Computed values

According to r2SCAN+rVV10 and r2SCAN, triclinic MgAl₂TeSe₃ [P1, triclinic] (remark: signs depend on the cell's orientation) has an e31 coefficient of -0.01 C/m², an e32 coefficient of 0.06 C/m², an e33 coefficient of -0.03 C/m², an e34 coefficient of 0.01 C/m², an e35 coefficient of -0.04 C/m² and an e36 coefficient of 0.19 C/m².

According to HSE06 with spin–orbit coupling, electron carriers in orthorhombic Ag₂HgSI₂ [Cmc2₁, orthorhombic] has a maximum power factor per unit relaxation time (PF/τ) at 300 K of 2.1 ×10¹⁰ W/(m K² s), a maximum power factor per unit relaxation time (PF/τ) at 600 K of 5.8 ×10¹⁰ W/(m K² s) and a maximum power factor per unit relaxation time (PF/τ) at 900 K of 10 ×10¹⁰ W/(m K² s).

According to r2SCAN+U, triclinic Ag₂CrF₆ [P1̄, triclinic] has a mean Ag on-site force constant of 67 N/m, a mean Cr on-site force constant of 521 N/m and a mean F on-site force constant of 103 N/m.

According to PBEsol with spin–orbit coupling, Li2AgPb [F-43m] has an intraband plasma frequency Ωp of 5.7 eV, an rms Fermi velocity of 0.91 ×10⁶ m/s, a D(EF) including both spins of 0.27 per eV per atom, an electron–phonon coupling constant λ of 0.48, an electron–phonon transport coupling constant λtr of 0.46 and an energy below which phonons contribute 50% of the transport coupling constant λtr of 7.2 meV.

According to HSE06 hybrid DFT, cubic Ba₂PtZrO₆ [Fm3̄m, cubic] has an electronic contribution to the dielectric constant of 5.09, a refractive index of 2.26, a Δn of 0.000, a below-bandgap Fresnel reflectance of 0.149 and an electronic polarisability of 19.1 Å³ per formula unit.

At the r2SCAN meta-GGA level, Ca2LaAgF8 [I4/mmm] (at 300 K) shows a third-order anharmonic force in classically sampled thermal configurations as a percent of the harmonic force of 22, a percentage contribution of four-phonon processes to the scattering of heat-carrying phonons of 10 and a coherence contribution to lattice thermal conductivity in percent of 17.

At the r2SCAN and r2SCAN+rVV10 level, triclinic SbPS [P1, triclinic] shows a static εr of 11.7.

At the HSE06 with spin–orbit coupling level, electron carriers in orthorhombic BaGa₂Se₂S₂ [Cccm, orthorhombic] shows a Seebeck coefficient S at T = 300 K and doping concentration 1e+18 cm⁻³ of -380 μV/K, a Seebeck coefficient S at T = 300 K and doping concentration 1e+19 cm⁻³ of -191 μV/K, a Seebeck coefficient S at T = 300 K and doping concentration 1e+20 cm⁻³ of -61 μV/K and a Seebeck coefficient S at T = 300 K and doping concentration 1e+21 cm⁻³ of -24 μV/K.